Simulation summary

According to r2SCAN+rVV10, Mg-doped antipolar orthorhombic Pbca Hf0.5Zr0.5O2 with 6.25% Mg on the cation sites and 3.12% charge-compensating O vacancies on the O sites (εxx = εyy = +2% referred to the polar phase's (001) plane, this phase's own lowest-energy orientation, one SQS realization, Hf15Zr15Mg2O62) has a crystal volume per cation-sublattice site of 33.86 Å^3 and a σ∥ (mean in-plane stress, tensile positive) of 6.3 GPa. According to r2SCAN+rVV10, P42/nmc tetragonal ZrO2 containing 6.25% germanium and 6.25% tin on the metal sites (stress-free, Zr28Ge2Sn2O64 SQS supercell, one configuration) has a crystal volume per cation-sublattice site of 33.62 Å^3. According to r2SCAN+rVV10, Li/Si co-substituted wurtzite AlN with cation-site fractions of 2.08% Li and 4.17% Si (zero stress, single Al45Si2LiN48 SQS, lowest-energy unconstrained switching path found, 48 f.u. reversed) has a volume per cation site at the transition state of 21.05 Å^3, a lattice parameter ratio c/a of the transition-state structure of 1.615 and a calculated Eg (at the transition state) of 3.9 eV. At the r2SCAN+rVV10 level, Zn/Zr co-substituted wurtzite AlN with cation-site fractions of 16.7% Zn and 16.7% Zr ((0001) layer under equibiaxial strain of +3%, one Al32Zn8Zr8N48 special quasi-random cell, domain-wall-free polarity inversion through the h-BN-like layered structure) shows a volume per cation site at the transition state of 21.30 Å^3, a lattice parameter ratio c/a of the transition-state structure of 1.348 and a calculated Eg (at the transition state) of 0.8 eV.